Simulation summary

Compound	Space group	System	Functional	Remark	Work function [eV]
hexagonal Ru5Ta(10-10) surface	P-62m, #189	12.3 Å thick	DFT-PBEsol	-	4.60
Ta5Nb2	I4/mmm	(001) surface, 11.5 Å film	v2-sregTM	-	3.77
WPt2Ni	-	(100) film, about 10 Å thick ({110} on the underlying tetragonal axes)	WC	-	5.07
monoclinic PtTaS2Se2	Cm, #8	2D sheet, N = 4 layers	r²SCAN+D3(BJ)	doubtful	4.81